Computed values

According to HSE06, palladinite (PdO) has a calculated largest energy gap near the Fermi level of 0.893 eV and a calculated energy separation between the highest filled and lowest empty states of 0.893 eV. When PdO (P42/mmc) is measured, the band gap is 1.0 eV.
At the HSE06 level, monoclinic AuIrRhRuMg4 (P2/m) shows a calculated band-gap energy of 0.0 eV.
According to r²SCAN+D3(BJ), trigonal PtZrS3Te (P3m1) has a volume of 23 Å³/atom.
According to PBEsol, a (100)-oriented surface of AlCr2B2 MAB phase (7.3 Å thick layer) has an electronic density of states near the Fermi level (within about 0.2 eV) of 0.522 states/eV per atom, a degree of spin polarisation around EF of 43.40 % and a maximum site-projected spin moment of 1.879 Bohr magnetons.
According to PET-OMat-S (machine-learned potential), Zr substituting for Ac in AcScO3 (Imma) (1 in 8) has a substitutional energy of 1.8 eV.
According to TASK, a (010)-oriented surface of monoclinic InAgMgSe3 (Cm) (4.2 Å thick layer) has an electron affinity (EA) of 3.0 eV.
According to PBEsol, neutral interstitial Cu in rhombohedral Ni2MgAsO6 (R3) (calculated in a cell of 40 atoms) has an electronic density of states near the Fermi level (within about 0.4 eV) of 0.266 states/eV per atom, a degree of spin polarisation around EF of 60.71 %, a total magnetic moment per cell of 13 Bohr magnetons and a maximum site-projected spin moment of 1.386 Bohr magnetons.
At the PBEsol level, a (100)-oriented surface of tetragonal ZnRh2Ir (I4/mmm) (5.7 Å thick layer) shows a work function of 5.2 eV.
According to MACE-MPA-0 (machine-learned potential), a (100)-oriented surface of orthorhombic CuCo7 (Imm2) (3.7 Å thick layer) has a surface energy of 2.5 J/m2.
According to AM05, neutral interstitial Li in tetragonal Ag3LiI4 (I-42m) (supercell size: 32 atoms, reference: pure elements) (remark: doubtful: it includes the strain energy of another functional's geometry) has an E_form of 0.4 eV.
According to LDA, a (11-20)-oriented surface of wurtzite MgS (P6_3mc) (6.0 Å thick layer) (remark: doubtful: it includes the strain energy of another functional's geometry) has a surface energy of 0.8 J/m2.
According to WC, In6Sn7 (R-3m) has an electronic density of states near the Fermi level (within about 0.4 eV) of 0.492 states/eV per atom.